At the PBEsol+DMFT level, tetragonal MnCoPd2Ni8 [I4mm, No. 107] shows a theoretical band gap of 0.00 eV.
At the r²SCAN+rVV10 level, orthorhombic LaTeO [Cmce, No. 64] shows a reflectance at 589 nm of 37.23 %, a refractive index at 193 nm of 1.944 and an extinction coefficient at 193 nm of 1.754.
According to PBEsol, NaScPb2O6 [R3] has an elastic constant C33 of 154.5 GPa, an elastic constant C44 of 50.71 GPa, a Poisson's ratio (Hill average) of 0.304, a longitudinal speed of sound in a polycrystal of 4.961 km/s, a transverse speed of sound in a polycrystal of 2.630 km/s and an elastic Debye temperature of 369.0 K.
According to r2SCAN, hexagonal ZrPdNiAl [P-6m2, No. 187] has a volume of 15.8 Å³/atom.
At the OFR2 level, A15 V3Ge [Pm-3n, No. 223] (shear strain of +3.38% between the [001] and [110] directions) shows a density of states within about 0.2 eV of the Fermi level of 1.421 states/eV per atom.
At the PBEsol level, tetragonal Ti3TaCo4 [P4/mmm, No. 123] shows a density of 9.084 g/cm³, a mean distance to the nearest neighbour of 2.509 Å, a lattice constant a of 2.897 Å, a lattice constant c of 12.20 Å and a mean distance from the Ta site to its 8 nearest neighbours of 2.717 Å.
According to PBEsol, rhombohedral Sc4PtNi2Ga [R-3m, No. 166] has a bulk modulus of 118 GPa.
According to PBEsol, MgPbMo2O8 [I-4] has a formation energy of -2.05 eV/atom.
At the AK13 level, triclinic C9H5N [P-1, No. 2] (remark: doubtful) shows a hole mass (harmonic mean over directions) of 6.095 m_e.
According to BLYP, tetragonal Ba2In7Sn [P-4m2, No. 115] (-0.5% [110] uniaxial strain) (remark: doubtful) has a density of states within about 0.2 eV of the Fermi level of 0.292 states/eV per atom.
According to r2SCAN, rhombohedral BaPb2P2O8 [R3m, No. 160] has a theoretical smallest direct gap of 4.318 eV.
According to DSH, orthorhombic KSiO2H [Cmcm, No. 63] has a theoretical band gap of 9.59 eV.